Simulation summary

formula	theory	shortest distance across [Å]	interface dipole [eV]
P-6m2 WN(10-10) on I4/mcm CsN3(110)	r2SCAN+rVV10	3.40	1.60
P63/mmc Ti2GaN(0001) on Fm-3m Li2S(111)	r2SCAN+rVV10	2.51	3.18